Computed values

Compound; Space group; Case; Method; Result; measured
Al (aluminum); -; at 1.5 GPa; PBE; computed band gap Eg 0.0 eV; Al (Fm-3m) at ambient pressure: band gap 0 eV (a metal, no gap)
Ta₂Nb₂V₂C₅N; Pm, No. 6; +1% biaxial strain in the (001) plane; PBEsol; "longest Nb–neighbour distance in the first coordination sphere 2.177 Å; out-of-plane strain normal to (001) -1.320 %"; -